DFT results

| Formula | Case | Method | Remark | Result |
|---|---|---|---|---|
| otherwise H-passivated Si(001)-2×1 surface with rebonded SB steps | reaction SiH4(g) → SiH3* + H* (dissociative adsorption; SiH3 goes to the Ge atom and H to the Si atom) at two neighbouring rebonded atoms at a step's foot (bare Si and bare Ge), A = 4.73 nm² per surface cell | r2SCAN+rVV10 | this method missed its lab check on barriers | ΔE‡ (from the adsorbed state) 0.10 eV; E$_{TS}$ − E(separated reactants) -0.22 eV; activation energy for the back reaction 2.07 eV |
| WSi2 | step along [1-10] on the (110) surface, C11b structure, unreconstructed, one layer high, from the vicinal (1 1 -1) surface with terraces 7.8 Å wide, third lowest-energy edge termination in PBEsol at midway chemical potentials, whose least coordinated atom is W with 5 neighbours, with 1 fewer Si atom per period than the crystal and its terraces would have, for the W atom with 9 neighbours within 3.13 Å | PBEsol | - | outward relaxation perpendicular to the vicinal surface relative to the bulk-terminated position -0.04 angstrom; average change from bulk in the lengths of bonds to neighboring atoms -0.1 %; centroid of the occupied d-projected DOS with respect to E$_{F}$ -2.67 eV |
| the reaction Ir(EtCp)(chd)* → Ir(EtCp)* + chd* on Ir(111) precovered with 1.2 (EtCp) per nm² | 1.61 nm² cell, chd: 1,3-cyclohexadiene | harmonic transition-state theory on r2SCAN+rVV10//rev-vdW-DF2 | the same calculation in rev-vdW-DF2 missed its lab check on clean surfaces' barriers; may be too fast, as any rise to the separated fragments isn't counted | base-10 logarithm of the forward reaction rate constant in s⁻¹ at 200 °C -18.5; base-10 logarithm of the forward reaction rate constant in s⁻¹ at 300 °C -13.3; base-10 logarithm of the forward reaction rate constant in s⁻¹ at 400 °C -9.6; log10 of the reactive sticking coefficient at 300 °C, neglecting site blocking by the layer -19.5 |
| an intermediate of the gas-phase ligand exchange RhCl(CO)2 + SiH2Cl2 → RhH(CO)2 + SiHCl3 | singlet, whose only reacting bonds are the old Rh-Cl and the new Rh-H | r2SCAN-D4//ωB97X-D3(BJ) | not checked against measurements | 298 K enthalpy referenced to the isolated reactants -90.2 kJ mol⁻¹ |
| aluminum nitride | oxygen at the nitrogen position, charge state -1, O relaxed off-center | HSE06 (partly with r2SCAN force constants) + T-matrix | not checked against measurements; the defect's scattering is probably a little low; a weak resonance can come from the cell's size | phonon frequency at the scattering resonance 2.3 THz |
| pristine RuAl (110) facet | surface Al atom (bonded to 6 Ru and 3 Al, and to In of the adsorbate; 0.2 Å below the adsorbate-free surface's top heavy atom) beside intact adsorbed InMe3, at a coverage of 1.00/nm² | r2SCAN ΔSCF on r2SCAN+rVV10 geometries | its lab check passed, but had no case like this; at best metastable, as a reacted form is lower | Al 2p3/2 CLS relative to the substrate component -0.07 eV; ΔBE_initial(Al 2p3/2) vs. substrate peak 0.10 eV; ΔBE_final(Al 2p3/2) vs. substrate peak -0.17 eV |
| the aqueous cleavage of the Ga-As bond of GaCl2(H2O)-AsH2 (a cluster model of GaAs) by HCl | 3 further explicit waters, etchant at 1 mol/L, its parts already together, a path on which the metal first binds the new group | PBE0-D3(BJ)/SMD//B3LYP-D4 | this method missed its lab check; includes the metal's uptake of water; the metal may hold too few waters | Gibbs energy change ΔG for forming the prereaction complex from the separated reactants at 25 °C 0.2 kJ mol⁻¹; ΔG$_{TS1}$ relative to the sum of the isolated reactants (Ga–Cl bond making, T = 25 °C) 42.5 kJ mol⁻¹; free energy of intermediate 1 (bond not yet cleaved, new ligand other than water bound to the metal) at 25 °C with respect to the separated reactants -24.5 kJ mol⁻¹; Gibbs free energy change from the isolated reactants to the second transition state (hydrogen transfer) at 25 °C 19.6 kJ mol⁻¹; Gibbs energy of the 2nd intermediate with respect to the infinitely separated reactants at 25 °C (bond retained, new group other than water coordinated to the metal) -1.3 kJ mol⁻¹; product-complex free energy at 25 °C, referenced to the free reactants -18.0 kJ mol⁻¹ |
| gaseous Ir(mmp)3 | mmp: 1-methoxy-2-methyl-2-propoxo | PBE0-D3(BJ) | - | d$_{min}$(Ir-O), central atom to ligand 1.977 angstrom; longest Ir-O bond length, centre to ligand 2.137 angstrom; q$_{IAO}$ of the central Ir 1.17 e; net atomic charge of the central iridium atom by Bader partitioning 1.49 e |